DFT results

Cr<sub>3</sub>NbS<sub>8</sub> in No. 166 by r²SCAN → Fermi-level density of states 0.55 per eV per atom
Cl<sub>6</sub>CuK<sub>2</sub>Li in No. 14 by r2SCAN+rVV10 → energy offset between the first and second valence bands 0.02 eV